Calculations on an O atom (bonded to 1 In and 3 Ga at 1.84 to 2.39 Å) in amorphous oxide with a metal composition of In:Ga:Zn = 1:2:1 (defect-free, melt-quenched sample 3) with LAK on r2SCAN geometries (remark: such values missed their lab check; a learned potential made the glass) yield a nuclear quadrupole coupling constant C_Q of ¹⁷O of 2.93 MHz.
With r2SCAN with semicore states, we obtain for an O atom (bonded to 3 In and 1 Zn at 2.06 to 2.17 Å) in In-Zn-O in the amorphous phase (In:Zn at. ratio 1:1) (defect-free, melt-quenched sample 1) (remark: such values missed their lab check; a learned potential made the glass) a nuclear quadrupole coupling constant C_Q of ¹⁷O of -2.75 MHz.
With HSE06 on r2SCAN geometries, we obtain for an O atom (bonded to 2 Ga and 1 Zn; 3.74 Å from the defect) at interstitial H (charge -1; as a hydroxyl; nearest metals Ga at 2.5 Å, Ga at 2.5 Å, Zn at 2.6 Å, Zn at 2.7 Å and Ga at 3.1 Å) in Ga-Zn-O in the amorphous phase (Ga:Zn at. ratio 2:1) (remark: such values missed their lab check; a learned potential made the glass; metals trap two of the electrons, and in HSE06 such forms are almost never as stable as charge +1; includes a lasting rearrangement of the glass) a nuclear quadrupole coupling constant C_Q of ¹⁷O of 6.20 MHz.
With r2SCAN, we obtain for an O atom (bonded to 1 In and 3 Zn; 2.95 Å from the defect) at an O vacancy (charge 0; the missing O was bonded to 2 In and 2 Zn; nearest metals In at 1.7 Å, Zn at 2.2 Å, In at 2.4 Å, Zn at 2.6 Å and Zn at 3.3 Å) in In-Zn-O in the amorphous phase (In:Zn at. ratio 2:1) (remark: such values missed their lab check; a learned potential made the glass; the sign means little, as η is near 1) a nuclear quadrupole coupling constant C_Q of ¹⁷O of -0.82 MHz and a quadrupolar asymmetry of 0.93.
With LAK on r2SCAN geometries, we obtain for an O atom (bonded to 1 In and 3 Zn; 3.22 Å from the defect) at an O vacancy holding one H (charge -1; as H on metal; the missing O was bonded to 2 In, 1 Ga and 1 Zn; nearest metals Zn at 1.6 Å, Ga at 2.2 Å, In at 2.4 Å, Ga at 3.1 Å and In at 3.3 Å) in amorphous-phase InGaZnO4 (remark: such values missed their lab check; a learned potential made the glass; metals trap two of the electrons, and in HSE06 such forms are almost never as stable as charge +1) a nuclear quadrupole coupling constant C_Q of ¹⁷O of 2.84 MHz.
With LAK on r2SCAN geometries, we obtain for an O atom (bonded to 2 In and 1 Ga at 1.89 to 2.15 Å) in In-Ga-O in the amorphous phase (In:Ga at. ratio 1:2) (defect-free, melt-quenched sample 1) (remark: such values missed their lab check; a learned potential made the glass) a nuclear quadrupole coupling constant C_Q of ¹⁷O of 4.50 MHz.
With LAK on r2SCAN geometries, we obtain for an O atom (bonded to 1 In and 3 Zn at 1.94 to 2.14 Å) in amorphous In-Ga-Zn oxide (In:Ga:Zn = 1:1:2) (defect-free, quenched sample 4) (remark: such values missed their lab check; a learned potential made the glass) a nuclear quadrupole coupling constant C_Q of ¹⁷O of -1.40 MHz.
Calculations on an O atom (bonded to 2 In and 1 Ga; 3.85 Å from the defect) at interstitial H (charge -1; as a hydroxyl; nearest metals Ga at 2.3 Å, In at 2.6 Å, Ga at 2.7 Å, In at 3.0 Å and Ga at 3.5 Å) in In-Ga-O in the amorphous phase (In:Ga at. ratio 2:1) with HSE06 on r2SCAN geometries (remark: such values missed their lab check; a learned potential made the glass; it may ionize in a larger cell; metals trap two of the electrons, and in HSE06 such forms are almost never as stable as charge +1; includes a lasting rearrangement of the glass) yield a nuclear quadrupole coupling constant C_Q of ¹⁷O of 5.72 MHz.